Computed values

Mg13 Sc3 (Amm2) by DFT (r2SCAN) => C11 94.2 GPa, C12 36.1 GPa, C13 8.8 GPa, C22 47.3 GPa, C23 44.4 GPa, C33 74.0 GPa